DFT results

| Compound | Space group | System | Method | Remark | Threshold Xe ion energy for any lasting displacement damage [eV] | Electron beam energy threshold for any lasting displacement damage [keV] |
|---|---|---|---|---|---|---|
| silicon | Fd-3m | PKA on the Si sublattice, bonded to 4 Si, 144-atom cell at 0 K, kicked along [-1 0.03 0.54], 40° from pointing at a bonded neighbour, on a line that passes 1.1 Å from the Si atom 3.7 Å ahead | r²SCAN molecular dynamics | not checked against measurements; the damage lies in a narrow window, as a stronger kick left none; may be too low, as the damage wasn't relaxed; from the kinematics of one head-on collision with a free atom | 40.8 | 245 |